We ran r²SCAN+rVV10 on an Ir atom (in C10H14IrO4; bonded to 4 O, and to 2 N of the surface) of the adsorbed product of the step N-H* + Ir(acac)3 → N-Ir(acac)2* + Hacac on Si₃N₄(0001) (β phase, NH₂: 6.0 nm⁻², NH: 6.0 nm⁻²) (adsorbed at an areal density of 0.67/nm²) (remark: the product may have lower forms) and found that its shortest bond length Ir-O is 2.01 Å, its longest bond length Ir-O is 2.06 Å, its shortest bond length Ir-N (to the surface) is 2.08 Å, its longest bond length Ir-N (to the surface) is 2.19 Å and its height above the adsorbate-free surface's top heavy atom is 1.6 Å.
We ran r²SCAN+rVV10 on a surface Ir atom (bonded to 6 O; 1.2 Å below the surface's top heavy atom; one of 6 alike) of clean IrO₂(110) (remark: the thin slab distorts) and found that its shortest bond length Ir-O is 1.95 Å and its longest bond length Ir-O is 2.00 Å.